Computed values

Q: What does r²SCAN+rVV10 give for RaCrS2 (P4/nmm)?
A: The maximum local spin magnetic moment μ_spin within a sphere is 3.33 Bohr magnetons.

Q: What does r2SCAN meta-GGA give for La2AuO4 (Cmce)?
A: The V/N is 16 Å³/atom.